First-principles data

[DFT-LDA] 5-layer stack of InSe in AbbA BccB AbbA CaaC AbbA stacking, stacking order: bottom → top, anions: uppercase (remark: not checked against measurements): valence-band maximum (VBM) vs. vacuum above the slab = -5.493 eV, conduction band edge Ec relative to the vacuum level on the upper side = -4.903 eV
[rev-vdW-DF2] Janus WSSe homobilayer with atomic sequence S-W-Se-Se-W-S and stacking sequence AbA BcB from bottom to top, compressive normal stress of 2 GPa across the layers, letters run bottom to top, capital letters denote anions (remark: not checked against measurements): valence-band maximum (VBM) vs. vacuum above the slab = -5.824 eV, conduction band edge Ec relative to the vacuum level on the upper side = -4.490 eV
[optB86b-vdW] parallel bilayer of CdI₂-type ZnCl₂ in AbC BcA stacking, stacking order: bottom → top, anions: uppercase (remark: not checked against measurements): valence-band maximum (VBM) vs. vacuum above the slab = -7.897 eV, conduction band edge Ec relative to the vacuum level on the upper side = -3.556 eV
[DFT-LDA] bilayer of GaSe-type Ga2SSe (S-Ga-Ga-Se from the bottom) on HfS2 in AbC BaaB stacking, bottom-up stacking notation, uppercase anions, strained into a commensurate 1×1 cell (remark: not checked against measurements): valence-band maximum (VBM) vs. vacuum above the slab = -6.003 eV, conduction band edge Ec relative to the vacuum level on the upper side = -5.245 eV